DFT results

[PET-OMat-S (machine-learned potential)] SrYAl4 in I-4m2: cell volume per atom = 24.9 Å³ per atom
[r2SCAN+rVV10] Zr3TiN4O2 in Cm, No. 8: cell volume per atom = 13.0 Å³ per atom
[MACE-MPA-0 (machine-learned potential)] LaIr3Cu2 in P6/mmm: cell volume per atom = 17.3 Å³ per atom
[HSE06+D3(BJ)] Re2MoS5Se in Cm, No. 8: cell volume per atom = 17.1 Å³ per atom